The reaction Si-H + H2O → Si-OH + H2 of one molecule with one Si-H bond in a-Si:H with C_H = 10 at.% (simulation cell: H12Si108) (at one 1.5 Å bond picked for a low transition state, with the attacked Si bonded to H at 1.50, Si at 2.32, Si at 2.37 and Si at 2.38 Å, and the leaving H to 1 Si) was studied in transition-state theory on r²SCAN+rVV10 (remark: not checked against measurements; a learned potential made the glass; other bonds change too; includes the molecule's move from another atom, where it may react more easily; no tunnelling or back reaction), where its log10 prefactor (s⁻¹, incl. ZPE term, 25 °C) equals 14.0, its lg k at 400 °C (rate constant k in s⁻¹, reactant molecule already beside the bond) equals -1.4, its log10 prefactor (s⁻¹, incl. ZPE term, 400 °C) equals 13.4, its lg k at 900 °C (rate constant k in s⁻¹, reactant molecule already beside the bond) equals 4.7 and its log10 prefactor (s⁻¹, incl. ZPE term, 900 °C) equals 13.2.
Within LAK on r²SCAN geometries, a Ga atom (bonded to 4 O; 2.42 Å from the defect) at interstitial H (charge -1; as a hydroxyl; nearest metals Ga at 2.4 Å, Ga at 2.5 Å, In at 2.6 Å, Ga at 2.7 Å and In at 2.9 Å) in amorphous In-Ga-Zn oxide (In:Ga:Zn = 1:4:1) (remark: such values missed their lab check; a learned potential made the glass; metals trap two of the electrons, and in HSE06 such forms are almost never as stable as charge +1; includes a lasting rearrangement of the glass) is found to have a C_Q (e²qQ/h) of ⁷¹Ga of 11.3 MHz.
The removal of one surface atom as GeCl2(g) on Ge(100) slab with HCl uptake of 3.1 molecules per square nanometre, built from the bare p(2×2) surface with buckled dimers (cell area 1.28 nm²) was studied in RPBE//r²SCAN+rVV10 (remark: not checked against measurements; an upper bound), where its energy required for removal at the least strongly held site found, any ligands being taken from the surface equals 2.96 eV.
Within rev-vdW-DF2, Ta(HN(CH3)2)(N(CH3)2)2(NH) adsorbed on N-terminated ε-TaN(10-11) is found to have a nearest surface N distance from adsorbate Ta of 2.23 Å, a shortest Ta(adsorbate)–Ta(surface) bond length of 2.92 Å, a nearest surface Ta distance from adsorbate N of 2.12 Å, a longest Ta-N bond length in the adsorbate of 2.26 Å and a longest C-N bond length in the adsorbate of 1.49 Å.
Within LAK on r²SCAN geometries, an O atom (bonded to 2 In, 1 Ga and 1 Zn; 3.61 Å from the defect) at interstitial H (charge -1; as a hydroxyl; nearest metals Zn at 2.3 Å, Ga at 2.3 Å, In at 2.6 Å, Ga at 2.7 Å and Ga at 3.2 Å) in amorphous InGaZnO4 (remark: such values missed their lab check; a learned potential made the glass; it may ionize in a larger cell; metals trap two of the electrons, and in HSE06 such forms are almost never as stable as charge +1; includes a lasting rearrangement of the glass) is found to have an electric quadrupole coupling constant C_Q of the O-17 nucleus of -2.26 MHz.
gaseous W(CO)2(NH3) (name: amminedicarbonyltungsten) was studied in ωB97X-D3(BJ), where its zero-point energy E_ZP equals 1.484 eV.
H migration by the interstitial mechanism in TiAl (P4/mmm) (at the highest saddle for diffusion within the (001) plane, H next to 1 Al and 2 Ti) was studied in r2SCAN meta-GGA (remark: run without spin, though r2SCAN would give the crystal moments), where its nearest H–Al separation equals 1.71 Å, its nearest H–Ti separation equals 1.73 Å, its distance between the H atom and the closest Al site of the perfect lattice equals 1.59 Å and its H jump distance equals 1.68 Å.
Tungsten substituting for zirconium in monoclinic zirconium oxide (μ_tot(q = 0) = 2 μB, μ_tot(q = -1) = 3 μB) was studied in HSE06 hybrid DFT (remark: the host also self-traps holes; such energies were too low in their lab check), where its E_em^vert (h⁺ capture, initial q = -1) equals 3.49 eV.
Within r2SCAN meta-GGA, K migration by the interstitial mechanism in 4H-SiC (P63mc) (path: the lowest for long-range travel within one plane, charge +1) (remark: depends on the cell's size; not checked against measurements) is found to have an E_m(ΔV/V_0 = -1.5%, hydrostatic strain) of 1.794 eV, an E_m(ΔV/V_0 = +1.5%, hydrostatic strain) of 1.772 eV, a migration energy at +2% biaxial strain in the (001) plane of 2.023 eV, a migration energy at -1% strain under uniaxial stress along [100], most favorable orientation of 1.738 eV and a migration energy at +1% strain under uniaxial stress along [100], most favorable orientation of 1.821 eV.
single Al atom on freestanding 1T-HfS2 monolayer with two S vacancies at nearest sites on opposite faces was studied in rev-vdW-DF2 on r²SCAN+rVV10 geometries (remark: not checked against measurements), where its ΔE‡ for passage through the sheet, relative to the landing site equals 0.91 eV.
Within transition-state theory on r²SCAN+rVV10, the reaction HfI4 → HfI3* + I* at a full inhibitor layer of pyridine (bound by pyridine → pyridine*; 2.5 per nm²) on clean (0001) facet of Ru (in-plane cell area 1.57 nm², pressure of the gas 10 Pa) (remark: not checked against measurements; from a constrained structure, not a true saddle; the inhibitors move aside, over an unknown barrier; with estimated vibrations) is found to have a lg(k_rev/s⁻¹), T = 250 °C of 12.1 and a log₁₀ of the forward reaction rate per surface site (s⁻¹) at 250 °C, back reaction ignored of 3.9.
Al(N(CH3)2) adsorbed on Al/Ni-terminated NiAl(110) precovered with 7.5 Cl per nm² (A = 0.94 nm²) was studied in RPBE//rev-vdW-DF2 (remark: the same calculation in rev-vdW-DF2 missed its lab check on clean surfaces), where its reaction energy to form it from solid aluminum and gaseous CH4, NH3 and H2 equals 1.12 eV and its ΔΔE_ads vs. clean surface (positive = weaker binding) equals -0.29 eV.
Within B3LYP-D4/C-PCM with no outer waters, aqueous [Cr(C2H3N3)(H2O)5]³⁺ (octahedral, quartet, ligand bound by 1 ring N, protonated at ring N; ligand, in any protonation state: 1,2,4-triazole) is found to have a length of the O–H bond to the most positive H atom of 0.974 Å, a ZPE of 496.5 kJ mol⁻¹ and a Cr coordination number of 6.
the gas-phase MoOF4 + SiH(CH3)3 ligand-exchange product complex before dissociation into MoH(O)F3 and SiF(CH3)3 (multiplicity = 1) was studied in ωB97M-V//ωB97X-D3(BJ) (remark: not checked against measurements), where its enthalpy change from the free reactants at 298 K equals -87.7 kJ mol⁻¹.
Within r²SCAN+rVV10 on rev-vdW-DF2 geometries, an ordered monolayer of the carboxylic acid C12H24O2 (R-COOH → RCOO* + H*, R = undecyl, H* on a surface anion) on clean (111) facet of Cu2O (remark: this kind of calculation missed its lab check; a non-stoichiometric surface may be more stable; at one density or more, not every molecule is bonded to the surface; at one density or more, protons moved, so the layer isn't quite the equation's product; at one density or more, includes a rearrangement of the surface) is found to have an optimal packing density in terms of energy per molecule, comparing 3.23 and 4.84 of 3.23 molecules/nm².
the formation of the CFBr⁺/Cl⁻ ion pair in electron collisions with free CFClBr molecules was studied in CCSD(T)//ωB97X-D3(BJ) (remark: not checked against measurements), where its thermochemical threshold E_th(0 K) equals 8.83 eV.
an adlayer of CH3O on Al/Co-terminated CoAl(110) (0.91 nm² cell) was studied in r²SCAN+rVV10//rev-vdW-DF2 (remark: not checked against measurements; the slab's lower magnetic state isn't used), where its adlayer energy of formation normalized per adsorbate, 1.1 adsorbates per nm², reference gases CH4, H2O and H2 equals -0.07 eV, its adlayer energy of formation normalized per adsorbate, 2.2 adsorbates per nm², reference gases CH4, H2O and H2 equals -0.10 eV, its adlayer energy of formation normalized per adsorbate, 4.4 adsorbates per nm², reference gases CH4, H2O and H2 equals -0.08 eV, its adlayer energy of formation normalized per adsorbate, 6.6 adsorbates per nm², reference gases CH4, H2O and H2 equals 0.12 eV, its adlayer energy of formation normalized per adsorbate, 7.7 adsorbates per nm², reference gases CH4, H2O and H2 equals 0.15 eV and its adlayer energy of formation normalized per adsorbate, 8.8 adsorbates per nm², reference gases CH4, H2O and H2 equals 0.21 eV.
Within DD-PBE0 on HSE06 geometries, platinum on a lattice site paired with arsenic on a lattice site in elemental silicon-I (charge 0, spin 1/2, about Cs symmetry, nucleus: As with 3 Si at 2.37 to 2.38 Å and 1 Pt at 2.43 Å, part of the defect, 2.43 Å from the atom with the most spin) is found to have a quadrupole coupling constant e²qQ/h of ⁷⁵As of -109 MHz and a net spin within the atom's Voronoi cell of 0.016 electrons.
the Fe–Xe pair (neutral atoms, isolated) (lowest state found, V(r)/(Z_1Z_2e²/4πε_0r)) was studied in scalar-relativistic r²SCAN (remark: not checked against measurements), where its screening function at r = 0.3 Å equals 0.129, its screening function at r = 0.35 Å equals 0.102, its screening function at r = 0.4 Å equals 0.0814, its screening function at r = 0.45 Å equals 0.0656, its screening function at r = 0.5 Å equals 0.0522 and its screening function at r = 0.6 Å equals 0.0337.
Within r²SCAN+rVV10, Ta_2 on the (101) surface of α-cristobalite SiO2 bearing 4.9 F atoms per nm² (remark: this method missed its lab check; reactions weren't searched for, so a lower one may exist) is found to have a relative energy of the surface-bond-cleaving geometry versus the lowest-lying intact geometry of -3.14 eV.
Within r²SCAN + SOC + Boltzmann transport with a constant mean free path, LiPtAl2 (Fm-3m, No. 225) (r2SCAN lattice parameters and atomic positions) (remark: not checked against measurements) is found to have a transverse orbital magnetoresistance ratio averaged over three axes for field times mean free path of 100 T nm of 0.35 %, a transverse orbital magnetoresistance ratio averaged over three axes for field times mean free path of 1000 T nm of 17 %, an orbital Δρ_∥/ρ_0 averaged over three axes at Bℓ = 100 T·nm of 0.27 % and an orbital Δρ_∥/ρ_0 averaged over three axes at Bℓ = 1000 T·nm of 10 %.
the aqueous cleavage of the Si-Cl bond of SiCl(OH)2-Cl by HF (3 further explicit waters, etchant at 1 mol/L, associative path) was studied in r²SCAN-D4/SMD//B3LYP-D4 (remark: this method missed its lab check), where its largest free energy barrier at 25 °C measured from the reactants or any preceding minimum equals 41.2 kJ mol⁻¹ and its log10 of the pseudo-first-order Eyring rate constant per bond in s⁻¹ at 25 °C and 1 mol/L etchant equals 5.6.
the aqueous cleavage of the Si-N bond of Si(OH)3-NHSiH3 (a cluster model of silicon nitride) by HO2⁻ (keeping its O-O bond) (microsolvated by 3 extra waters, 1 mol/L etchant, associative route) was studied in ωB97M-V/SMD//B3LYP-D4 (remark: this method missed its lab check), where its ΔG_RC relative to isolated reactants (T = 25 °C) equals -13.0 kJ mol⁻¹, its ΔG of TS1 for Si-O bond formation at 25 °C with respect to the separate reactants equals 30.0 kJ mol⁻¹, its ΔG of the first intermediate (adduct) vs. separated reactants at 25 °C equals 6.2 kJ mol⁻¹, its ΔG(separated reactants → TS2) at 25 °C (H transfer) equals 39.0 kJ mol⁻¹, its Gibbs free energy of the second intermediate (adduct) relative to the separated reactants at 25 °C equals 22.1 kJ mol⁻¹ and its G(TS3, H transfer) − G(isolated reactants) at 25 °C equals 28.3 kJ mol⁻¹.
CrB-type nickel monoboride ((110) single crystal, transport along [001], fully diffuse surface scattering (p = 0)) was studied in r²SCAN + a Boltzmann size-effect model (remark: not checked against measurements; its bulk resistivity comes from a calculation that missed its lab check), where its electrical resistivity at T = 295 K for a square cross-section interconnect line with 5 nm width equals 28.1 μΩ·cm, its electrical resistivity at T = 295 K for a square cross-section interconnect line with 10 nm width equals 17.9 μΩ·cm and its electrical resistivity at T = 295 K for a square cross-section interconnect line with 20 nm width equals 12.7 μΩ·cm.